Compound  Symmetry  Case  Functional  Remark  Result  observed
Ga8Al3  C2/m, monoclinic  (100) slab, thickness t = 12.8 Å  TM  doubtful  mean density of states in a window of roughly ±0.2 eV centred on EF 0.356 states/eV per atom  -
Ti3Ru4Zn  R-3m  (11-20) surface, 10.7 Å film  r2SCAN  -  mean density of states in a window of roughly ±0.2 eV centred on EF 0.610 states/eV per atom  -
TaMoO4  Cmmm, orthorhombic  (100) slab, thickness t = 10.4 Å  HSE06  -  mean density of states in a window of roughly ±0.2 eV centred on EF 0.285 states/eV per atom  -
Ti5MoC6  C2/m  (010) surface, 4.6 Å film  PBEsol  -  mean density of states in a window of roughly ±0.2 eV centred on EF 0.566 states/eV per atom  -
Au3In4Sb2  Immm, orthorhombic  (100) slab, thickness t = 9.3 Å  HISS  -  mean density of states in a window of roughly ±0.2 eV centred on EF 0.268 states/eV per atom  -
Ta6WC7  C2/m  (100) surface, 9.8 Å film  r2SCAN+SOC  -  mean density of states in a window of roughly ±0.2 eV centred on EF 0.372 states/eV per atom  -
Ti5NiGa4  P4/mmm, tetragonal  -  LDA  -  mean density of states in a window of roughly ±0.2 eV centred on EF 0.789 states/eV per atom  -
HfZr2C3  -  film with its surfaces parallel to the (10-10) planes, roughly 11 Å in thickness, corresponding to a {211} face of the cubic parent  HSE06  -  mean density of states in a window of roughly ±0.2 eV centred on EF 0.327 states/eV per atom  -
NbNi3  -  film with its surfaces parallel to the (001) planes, thickness ≈ 14 Å  HSE06  -  mean density of states in a window of roughly ±0.2 eV centred on EF 0.383 states/eV per atom  -
Zr2AlC  R-3m, rhombohedral  (11-20) slab, thickness t = 8.2 Å  r2SCAN+SOC  -  mean density of states in a window of roughly ±0.2 eV centred on EF 0.675 states/eV per atom  -
Ir2O2F3  C2/c, monoclinic  (110) slab, thickness t = 8.7 Å  r2SCAN  -  mean density of states in a window of roughly ±0.2 eV centred on EF 0.575 states/eV per atom  -
PdAuBi4  P21/c, monoclinic  (010) slab, thickness t = 13.6 Å  OFR2  -  mean density of states in a window of roughly ±0.2 eV centred on EF 0.430 states/eV per atom  -
Mg4PdZn2  -  (0001) film, about 7 Å thick (on the ordered crystal's own axes), with In for the outermost Mg  PBEsol  doubtful  mean density of states in a window of roughly ±0.2 eV centred on EF 0.485 states/eV per atom  -
Y3Sb2Se  P-3m1, trigonal  (11-20) slab, thickness t = 4.2 Å  HSE06  -  mean density of states in a window of roughly ±0.2 eV centred on EF 0.450 states/eV per atom  -
Nb2Cu  I4/mcm  (101) surface, 9.5 Å film  v2-sregTM  -  mean density of states in a window of roughly ±0.2 eV centred on EF 1.150 states/eV per atom  -
W2Si  Fddd, orthorhombic  (010) slab, thickness t = 8.4 Å  PBEsol  -  mean density of states in a window of roughly ±0.2 eV centred on EF 0.737 states/eV per atom  -
HfZrAg  P4/mmm, tetragonal  (110) slab, thickness t = 6.8 Å  HSE06  -  mean density of states in a window of roughly ±0.2 eV centred on EF 1.074 states/eV per atom  -
L12-ordered CoPt3  -  -  optB86b-vdW  -  mean density of states in a window of roughly ±0.2 eV centred on EF 1.450 states/eV per atom; average Fermi velocity 3.169 10⁵ m/s; spin polarization near EF -40.68 %; largest on-site spin moment 1.927 μ_B  ordered moment 1.64 μB (Cu3Au type, for Co, atomically ordered)
Nb5Ga3  I4/mcm, tetragonal  (101) slab, thickness t = 11.3 Å  HSE06  -  mean density of states in a window of roughly ±0.2 eV centred on EF 0.621 states/eV per atom  -
BaCu2GaS4  I-42m  (100) surface, 12.7 Å film  HSE06  -  mean density of states in a window of roughly ±0.2 eV centred on EF 0.382 states/eV per atom  -
Ti4CuAl3  R3m, rhombohedral  (11-20) slab, thickness t = 5.7 Å  r2SCAN  doubtful: the cells may differ in a second way, such as a distortion that only some of them made, so their differences needn't come from the stated change  mean density of states in a window of roughly ±0.2 eV centred on EF 0.785 states/eV per atom  -
Pd3AsSe  C2/m  -  PBEsol  -  mean density of states in a window of roughly ±0.2 eV centred on EF 0.565 states/eV per atom; Voigt–Reuss–Hill shear modulus 22.85 GPa; modulus of elasticity (Hill average) 63.56 GPa; Poisson's ratio (Voigt–Reuss–Hill average) 0.391; longitudinal acoustic velocity (polycrystalline average) 3.761 km s⁻¹; polycrystalline transverse sound velocity 1.591 km s⁻¹  -
Ta5W4Mo  P4/mmm, tetragonal  (101) slab, thickness t = 12.6 Å  r2SCAN  -  mean density of states in a window of roughly ±0.2 eV centred on EF 0.687 states/eV per atom  -
EuIn4  C2/m, monoclinic  -  PBEsol  doubtful  mean density of states in a window of roughly ±0.2 eV centred on EF 0.583 states/eV per atom  -
CaZrP  P4/nmm  (100) surface, 18.5 Å film  r2SCAN+SOC  -  mean density of states in a window of roughly ±0.2 eV centred on EF 0.492 states/eV per atom  -
TaRh2Al  -  film with its surfaces parallel to the (110) planes, thickness ≈ 10 Å  r2SCAN  -  mean density of states in a window of roughly ±0.2 eV centred on EF 0.651 states/eV per atom  -
NbGe  -  film with its surfaces parallel to the (001) planes, thickness ≈ 10 Å  HSE06  -  mean density of states in a window of roughly ±0.2 eV centred on EF 0.323 states/eV per atom  -
ScNi2Sb  P63/mmc, hexagonal  (10-10) slab, thickness t = 10.9 Å  PBEsol  -  mean density of states in a window of roughly ±0.2 eV centred on EF 0.666 states/eV per atom  -
Ni7GaAs2  I4/mmm, tetragonal  -  BEEF-vdW  -  mean density of states in a window of roughly ±0.2 eV centred on EF 0.476 states/eV per atom  -
Ni2GaSi  P4/mmm, tetragonal  (110) slab, thickness t = 7.9 Å  MS-PBEl  -  mean density of states in a window of roughly ±0.2 eV centred on EF 0.488 states/eV per atom  -
ZrAgAl  -  (001) film, about 11 Å thick (on the ordered crystal's own axes), with Cu for the outermost Ag  GAM  -  mean density of states in a window of roughly ±0.2 eV centred on EF 0.585 states/eV per atom  -
LaPdAgSn2  P4/nmm, tetragonal  -  r2SCAN  -  mean density of states in a window of roughly ±0.2 eV centred on EF 0.410 states/eV per atom  -